DFT results

At the r²SCAN level, Y2Au5Ga3 [Cmc21] shows an yttrium 4d density of states at the Fermi energy per eV per yttrium atom of 0.66, a gold 5d density of states at the Fermi energy per eV per gold atom of 0.10, a gallium 4s density of states at the Fermi energy per eV per gallium atom of 0.060 and a gallium 4p density of states at the Fermi energy per eV per gallium atom of 0.48. At the r²SCAN level, Zr3GaAl3 [C2/m] shows an average volume per atom of 19.1 Å^3/atom.